Calculated properties

scalar-relativistic CCSD(T) predicts that an isolated pair of neutral Ni and La atoms (lowest electronic state found, head-on collision, by centre-of-mass energy) (remark: not checked against measurements; less sure, as one determinant describes the pair poorly) has a distance of closest approach r0 at E = 100 eV of 1.069 Å. binary-encounter-Bethe (BEB) theory on Hartree-Fock orbitals with an ωB97M-V threshold predicts that gaseous OsOCl2 (name: dichlorooxoosmium) (remark: not checked against measurements; Hartree-Fock's electronic state may differ from DFT's) has a ⟨σ_ion v⟩ for Maxwellian electrons at kT_e = 2 eV of 2.3e-16 m³/s, a ⟨σ_ion v⟩ for Maxwellian electrons at kT_e = 3 eV of 1.9e-15 m³/s, a ⟨σ_ion v⟩ for Maxwellian electrons at kT_e = 5 eV of 1.4e-14 m³/s and a ⟨σ_ion v⟩ for Maxwellian electrons at kT_e = 10 eV of 7.5e-14 m³/s. r2SCAN+rVV10 predicts that bis(tert-butylimido)bis(dimethylamido)molybdenum adsorbed on a full inhibitor layer of butylphosphonic acid (bound by BuPO3H2 + OH* → PC4H10O3* + H2O; 5.4 per nm²) on amorphous Al₂O₃ film surface with an areal OH density of 7.2/nm² (slab cell with a surface area of 1.11 nm²) (remark: not checked against measurements; crowded by its periodic images; one patch of a glass that a learned potential made; the reference layer relaxed to a lower form; the slab has a lower form) has an adsorption energy for molecular (undissociated) adsorption, negative if favorable of -0.79 eV. r2SCAN+rVV10 predicts that CF₄ adsorbed on 4H-SiC(0001) with monolayer H termination of the top Si atoms (molecular adsorption, coverage 1.02 nm⁻²) has a shortest non-bonded adsorbate F to surface H distance of 2.88 Å and a largest Δd(C-F) on adsorption of -0.001 Å. r2SCAN+rVV10 gives the reaction O-H* + Hf(NEtMe)4 → O-Hf(NEtMe)3* + HNEtMe (Hf(NEtMe)4 = tetrakis(ethylmethylamido)hafnium) at a full inhibitor layer of (dimethylamino)trimethylsilane (bound by SiMe3(NMe2) + H* → SiC3H9* + C2H7N; 2.8 per nm²) on amorphous SiO2 with 4.1 OH per nm² (1.45 nm² cell) (remark: not checked against measurements; one patch of a glass that a learned potential made; the slab has a lower form) an energy of the adsorbed products relative to the separated reactants of 0.69 eV. r2SCAN+rVV10 predicts that the band of the torsion of OH bonded to Hf (one mode per cell) at the reacting site before the step O-H* + HfCl4 → O-HfCl3* + HCl on hydroxylated m-HfO₂(-111) with 2.3 terminal and 2.3 bridging OH groups per nm² (A_cell = 1.3 nm²) has a contribution of the assigned motion to the band of 64 %. HSE06 (relaxed in HSE06) predicts that the chlorine-on-oxygen substitutional defect in amorphous indium-gallium-zinc oxide (In:Ga:Zn molar ratio of 4:1:1) (O site with original O–In bond lengths of 2.13, 2.18, 2.26 and 2.32 Å, EF at the CBM, referenced to ½Cl₂ and ½O₂) (remark: a learned potential made the glass; not checked against measurements; one site in one model; may include the glass's own relaxation) has a ΔEf (charge +1) of 1.96 eV. hybrid DFT (HSE06) predicts that Lu-doped wurtzite GaN with Lu on 4.17% of cation sites (unstressed, disorder represented by a single Ga₄₆Lu₂N₄₈ quasirandom cell) (remark: the same calculation in r2SCAN+rVV10 missed its lab check) has an εxx^∞ (x ⊥ c) of 5.14 and a high-frequency relative permittivity ε∞ along c of 5.28.